{"formula": "Ti₂PdAg", "sg": "Fm3̄m", "case": "keeping the Sc₂PdAg lattice", "xc": "MACE-MPA-0 (machine-learned potential)", "lowest optical phonon frequency at Γ (imaginary shown as negative) [1/cm]": -52.63}
{"formula": "MgNbRuIr", "sg": "F4̄3m", "xc": "r2SCAN", "ΔH_f [eV atom⁻¹]": -0.56}
{"formula": "Ag₂CdSnSTe₃", "sg": "Cm", "case": "uniaxially strained by -2% along [010]", "xc": "r2SCAN", "remark": "without LO-TO splitting", "highest Γ-point phonon frequency [1/cm]": 295}
{"formula": "WTaC₂", "sg": "P3̄m1", "case": "keeping the TiTaC₂ lattice", "xc": "r2SCAN", "mean nearest-neighbor separation [Å]": 2.192, "mean bond length between the W site and its 6 nearest neighbours [Å]": 2.184}
{"formula": "Ti₈Ni₂AgPd", "sg": "I4/mmm", "xc": "BEEF-vdW", "electronic DOS in a window of about ±0.4 eV centered on the Fermi energy [states/eV per atom]": 0.828}
{"formula": "ordered Hf₀.₅Ti₀.₅O₂", "sg": "C2/m", "xc": "rev-vdW-DF2", "theoretical band-gap energy [eV]": 2.69, "experimental value": "Hf0.5Ti0.5O2 (orthorhombic, Pbcn): optical gap 3.42 eV (film, as deposited, indirect allowed transition, XPS Hf:Ti 0.48:0.52, optical absorption)"}
{"formula": "HfOsIrAl", "sg": "F4̄3m", "xc": "r2SCAN", "mean atomic volume [A^3/atom]": 15.3}
{"formula": "3R-tungsten disulphide", "case": "[11̄00], [112̄0] shear strain component = +3%", "xc": "PET-OMAD-S+D3(BJ) (machine-learned potential)", "strain energy per atom [meV atom⁻¹]": 4.659, "shear stress component [GPa]": 3.028}
{"formula": "Ir3Si", "sg": "I4/mcm", "xc": "WC", "ΔH_f [eV atom⁻¹]": -0.38, "experimental value": "formation enthalpy -36.7 kcal/mol (298 K)"}
{"formula": "HfTi₂Li₃", "sg": "P4/mmm", "xc": "HSE06", "remark": "without LO-TO splitting", "highest Γ-point phonon frequency [1/cm]": 425}
{"formula": "CsKNaH₂F", "sg": "I4mm", "xc": "r²SCAN+D3(BJ)", "mean atomic volume [A^3/atom]": 22.0}
{"formula": "Ag₃BiS₄", "sg": "I4̄2m", "xc": "HISS", "remark": "doubtful", "theoretical lowest direct band-gap energy E_dir [eV]": 0.809}